Computed values

compound, case, functional, remark, result
O_i in low-density a-InGaZnO₄ (ρ = 4.75 g/cm³), "at a site where it rests at charge 0 as a peroxide ion, with O bonded to Ga at 1.84 Å, and O bonded to Zn at 1.90 Å, In at 2.18 Å", r2SCAN meta-GGA, "a learned potential made the glass; not checked against measurements, and a related check on crystals missed; the RPA puts such levels lower in energy; one site in one model", trap depth Ec − Et (0/−2) 0.84 eV
O vacancy occupied by a single H atom in amorphous In-Ga-Zn-O (In:Ga:Zn = 3:1:1), "N = 4 sites, environment 2 In + 2 Zn, mean", HSE06 hybrid DFT, "a learned potential made the glass; not checked against measurements; the RPA puts such levels lower in energy; leaves out sites that trap nothing; some of its traps are shallow in r2SCAN, and may ionise in a larger cell", "trap depth Ec − Et (+1/−1) -1.03 eV; depth of the ε(+1/-1) transition level below the CBM, after any downhill hop at each charge -1.12 eV"
substitutional N at the O site in a-InGaZnO with In:Ga:Zn = 2:1:3, "at an O position whose bonds to In were 2.19, 2.22, 2.23 and 2.25 Å long before the defect was created", HSE06 hybrid DFT, "a learned potential made the glass; not checked against measurements, and a related check on crystals missed; a single hole may be bound too weakly; one site in one model; includes a lasting rearrangement of the glass", donor ionization energy (+1/0) 0.75 eV; trap depth Ec − Et (0/−1) 0.75 eV; trap level Et − Ev (+1/0) 1.65 eV; acceptor ionization energy (0/−1) 1.65 eV
interstitial H in amorphous In-Ga-O with an In/Ga atomic ratio of 1/2, "sample #3, 180 atoms", DD-PBE0, a learned potential made the glass; not checked against measurements, "Ec − E(+1/-1) between the ground-state sites of the two charge states (q = -1: hydride only) -0.29 eV; CTL (+1/-1) depth from the CBM, most stable site at each charge -0.15 eV"
N_O in amorphous In-Ga oxide (In:Ga = 3:1), "first shell of the O site before the defect is introduced: Ga at 1.97 Å, In at 2.12, 2.19 and 2.32 Å", DD-PBE0, "a learned potential made the glass; not checked against measurements, and a related check on crystals missed; one site in one model", trap depth Ec − Et (+1/−1) 0.64 eV; trap level Et − Ev (+1/−1) 2.46 eV
F on O's site in amorphous In-Ga-Zn oxide (In:Ga:Zn = 1:1:2), "at an O site originally bonded to Ga at 1.79 Å, Ga at 1.85 Å, Zn at 1.94 Å", HISS, a learned potential made the glass; not checked against measurements; one site in one model, trap depth Ec − Et (+1/−1) -0.52 eV
oxygen interstitial defect in amorphous In-Ga-Zn oxide of metal composition In:Ga:Zn = 1:1:4, "at a site where it rests at charge 0 as a peroxide ion, with O bonded to Zn at 2.09 Å, Zn at 2.48 Å, In at 2.58 Å, and O bonded to Zn at 2.07 Å, In at 2.20 Å, In at 2.23 Å", HSE06 (relaxed in HSE06), "a learned potential made the glass; not checked against measurements, and a related check on crystals missed; the RPA puts such levels lower in energy; one site in one model", trap depth Ec − Et (0/−2) 1.00 eV
F on O's site in amorphous In-Ga oxide (In:Ga = 2:1), "at an O site originally bonded to Ga at 1.90 Å, In at 2.03 Å, In at 2.18 Å", DD-PBE0, a learned potential made the glass; not checked against measurements; one site in one model; includes a lasting rearrangement of the glass, trap depth Ec − Et (+1/−1) -0.58 eV
substitutional N at the O site in a-InGaZnO with In:Ga:Zn = 4:2:3, "first shell of the O site before the defect is introduced: Zn at 2.08 Å, In at 2.11, 2.18 and 2.21 Å", HSE06 hybrid DFT, "a learned potential made the glass; not checked against measurements, and a related check on crystals missed; the RPA puts such levels lower in energy; one site in one model", trap depth Ec − Et (+1/−1) 0.75 eV